When Th11Os8Ta2B2O20 in P4/mmm, #123 is calculated with r2SCAN meta-GGA, the magnetic moment is 0.0 μB per atom.